Computed values

HSE06 (on a learned potential's structures, which DFT didn't relax again where its forces were small, with any size correction from that potential's own relaxations, and in HSE06's lattice) gives CaTi2O4 in Cmcm (ion: Li, by: interstitial, directions: 1) an Em (Li_i, lowest-barrier path, HSE06) of 2.07 eV.